{"compound": "the reaction (CH3)3CNH2* → CH3C(CH2)(CH3)NH2* + H* on Ir(111)", "method": "rev-vdW-DF2", "remark": "not checked against measurements", "reaction energy (each species adsorbed separately) [eV]": -0.23}
{"compound": "CH2C(O)CHC(C)O* → CC(O)CHCO* + CH2* on Co(0001)", "method": "r2SCAN+rVV10//rev-vdW-DF2", "remark": "not checked against measurements; its magnetic state may differ from rev-vdW-DF2's", "reaction energy (each species adsorbed separately) [eV]": 1.36}
{"compound": "reaction CH2C(C)C* + O* → CHC(C)C* + OH* on the Ru(10-15) surface", "method": "r2SCAN+rVV10//rev-vdW-DF2", "remark": "not checked against measurements", "reaction energy (each species adsorbed separately) [eV]": 1.05}
{"compound": "reaction Mo(CH2CHCH2)(Cp)* → Mo(Cp)* + CH2CHCH2* on Mo(111)", "method": "rev-vdW-DF2", "remark": "this method puts whole depositions too far uphill", "reaction energy (each species adsorbed separately) [eV]": -0.53}
{"compound": "reaction CoCp(CO)2* → CoCp(CO)* + CO* on Si-terminated CoSi2(111)", "method": "r2SCAN+rVV10//rev-vdW-DF2", "remark": "this method puts whole depositions too far uphill", "reaction energy (each species adsorbed separately) [eV]": -1.06}
{"compound": "NiF* dissociation to Ni* and F* on the Si-terminated NiSi2(111) surface", "method": "optB88-vdW//rev-vdW-DF2", "remark": "this method puts whole depositions too far uphill", "reaction energy (each species adsorbed separately) [eV]": -1.59}
{"compound": "AlI2* + CoCl2* → AlClI2* + CoCl* step on the (110) surface of CoAl with mixed Al/Co termination", "method": "r2SCAN+rVV10//rev-vdW-DF2", "remark": "this method puts whole depositions too far uphill; a bond is so stretched that an adsorbate may be little more than its pieces; the energy of spin polarization is rev-vdW-DF2's; an adsorbate has partly split; the program warned about an electronic state; the slab's lower magnetic state isn't used", "reaction energy (each species adsorbed separately) [eV]": -0.55}
{"compound": "CHCCHC* → CCHC* + CH* on Ni(111)", "method": "optB88-vdW//rev-vdW-DF2", "remark": "not checked against measurements", "reaction energy (each species adsorbed separately) [eV]": 0.39}